Simulation summary

RPA@r2SCAN run on bismuth vanadium arsenide (BiVAs₂) in R3m, no. 160 (remark: doubtful: it includes the strain energy of another functional's geometry) finished: ΔHf = 0.0 eV per atom
RPA@r2SCAN run on intermetallic Ti₇Co in Im-3m, no. 229 finished: ΔHf = 0.1 eV per atom
RPA@r2SCAN run on palladium tin sulfide (PdSnS₄) in P2/m, no. 10 (remark: doubtful: it includes the strain energy of another functional's geometry) finished: ΔHf = -0.4 eV per atom
rev-vdW-DF2 run on Se₃Te₅Ti₃V in P3m1, no. 156 finished: ΔHf = -0.7 eV per atom
PET-OMat-S (machine-learned potential) run on intermetallic MnFe₆Ni in Pmm2, no. 25 finished: ΔHf = 0.0 eV per atom
DFT-PBEsol run on sodium indium bromide (NaIn₂Br₃) in Immm, no. 71 finished: ΔHf = -1.0 eV per atom
rMS-RPBEl run on cadmium europium antimonide (Cd₂EuSb₂) in P-3m1, no. 164 (remark: doubtful: it includes the strain energy of another functional's geometry) finished: ΔHf = -0.5 eV per atom
DFT-r2SCAN run on lutetium indium oxide (Lu₃InO₆) in R-3, no. 148 finished: ΔHf = -3.4 eV per atom
mBEEF run on nickel antimonide (Ni₃Sb) in P6₃/mmc, no. 194 finished: ΔHf = -0.2 eV per atom; vs expt.: Ni3Sb (δ, Pmmn): formation enthalpy -0.195 eV/atom
DFT-r2SCAN run on ordered AlP₀.₄As₀.₂Sb₀.₄ in Cm, no. 8 finished: ΔHf = -0.5 eV per atom
SevenNet-0 (machine-learned potential) run on lead iridium oxide (Pb₂IrO₄) in P4/mmm, no. 123 finished: ΔHf = -0.8 eV per atom
DFT-PBEsol run on InGaAlSb3 in P1, P1 order finished: ΔHf = 0.1 eV per atom
MACE-MPA-0 (machine-learned potential) run on iridium gallium germanide (Ir₂Ga₂Ge) in P-3m1, no. 164 (remark: doubtful: it relaxed to a cell whose proportions differ from the given one's by over 8%) finished: ΔHf = -0.3 eV per atom
rev-vdW-DF2 run on CuSnZn2O4 in Imm2 finished: ΔHf = -1.1 eV per atom
rVV10 run on C₁₄H₁₂N₂Se₄ in P-1, no. 2 finished: ΔHf = 0.0 eV per atom
DFT-r2SCAN run on C₂GaSbSc₄ in P-6m2, no. 187 finished: ΔHf = -0.8 eV per atom
MACE-MPA-0 (machine-learned potential) run on La₂Ti₂O₇ (lanthanum dititanate) in C2/m, no. 12 finished: ΔHf = -3.5 eV per atom
DFT-PBEsol run on ordered Hg₀.₂₅Mg₀.₇₅Se₀.₅Te₀.₅ in R3m, no. 160 finished: ΔHf = -0.8 eV per atom
rev-vdW-DF2 run on Mo₃NbSe₇Te in P3m1, no. 156 finished: ΔHf = -0.7 eV per atom
DFT-PBEsol run on LaLuO₃ (lanthanum lutetium oxide) in P3m1, no. 156 finished: ΔHf = -3.5 eV per atom
DFT-r2SCAN run on intermetallic CuPdAu₇ in P-31c, no. 163 finished: ΔHf = 0.0 eV per atom
DFT-r2SCAN run on ordered Si₀.₅Ge₀.₅S₂ in C2, no. 5 finished: ΔHf = -0.6 eV per atom
DFT-PBEsol run on BaLaNbO₆Sr in Cm, no. 8 finished: ΔHf = -3.1 eV per atom
OFR2 run on beryllium mercury zinc sulfide (Be₃HgZn₃S₇) in R3m, no. 160 (remark: doubtful: it includes the strain energy of another functional's geometry) finished: ΔHf = -0.8 eV per atom
SCAN run on cobalt gallium oxide (CoGaO₃) in P6₃/mmc, no. 194 (remark: doubtful: it includes the strain energy of another functional's geometry) finished: ΔHf = -1.7 eV per atom
r2SCAN+D3(BJ) run on NbSn2S3Te2Se in Cm finished: ΔHf = -0.4 eV per atom
vdW-DF run on Sc4ZnCdGa2 in P4/mmm (remark: doubtful: it includes the strain energy of another functional's geometry) finished: ΔHf = -0.5 eV per atom
DFT-HSE06 run on Cu2SiSe3 in P21/c finished: ΔHf = -0.4 eV per atom
optB88-vdW run on C₈H₇IO₂Ru in P-1, no. 2 (remark: doubtful: it includes the strain energy of another functional's geometry) finished: ΔHf = -0.2 eV per atom
DFT-HSE06 run on Ge2PtSe2Te2 in C2/m (remark: doubtful: it includes the strain energy of another functional's geometry) finished: ΔHf = -0.3 eV per atom
DFT-PBEsol run on iron hafnium silicide (Fe₂Hf₃Si₄) in C2/m, no. 12 finished: ΔHf = -0.8 eV per atom
DFT-PBEsol run on Fe₂N (diiron nitride) in P-31m, no. 162 (remark: doubtful) finished: ΔHf = -0.2 eV per atom; vs expt.: Fe2N (phase not stated): formation enthalpy -3.766 kJ/mol (298 K)